DFT results

At the r²SCAN level, intermetallic Y₃AgZn₂ (No. 164) shows a formation energy per atom of -0.38 eV/atom.